LDA run on trigonal In4P2AsSb (P3m1, no. 156) finished: atomic volume = 28 Å³ per atom